DFT results

## Ta3C2 (Cmcm)
GGA-PBEsol results
volume: 12.3 Å³ per atom

## orthorhombic ordered Ba$_{0.5}$Sr$_{0.5}$RuO$_3$ (Imm2), uniaxial [001] strain of -0.75%
MS-PBEl results
density of states within about 0.2 eV of the Fermi level: 0.243 states/eV per atom
spin polarisation near the Fermi level: -84.71 %
largest spin moment on one atom: 1.373 μB